Computed values

Crystal & Symmetry & Method & Remark & Result \\
\hline
Ga$_3$Cu$_2$Nb$_2$ (112) & Cmcm & DFT (r2SCAN) & - & vacuum work function 4.43 eV \\
CuVP$_2$O$_8$ & P2$_1$/m & r2SCAN+U+rVV10 & the magnetic order is undecided & largest site-resolved magnetic moment 0.85 μ_B; μ$_{0M}$ 0.00 T; FM stabilisation energy against the most favourable competing order -5 meV per magnetic atom \\